DFT results

Formula; Case; Theory; Remark; Hirshfeld spin population of Pb, N↑ − N↓ [μB]; Total spin moment M_tot [μB]
lone Pb atom on a substrate-free pristine 1T-SnS2 single layer; at the relaxed adatom position; r²SCAN+rVV10; the spin state depends on the k-mesh; 0.00; 0
single Pb atom on freestanding 1T-ZrS2 monolayer with two S vacancies at nearest sites on opposite faces; at the first-order saddle point of the penetration path; r²SCAN+rVV10; the spin state depends on the k-mesh; 0.00; 2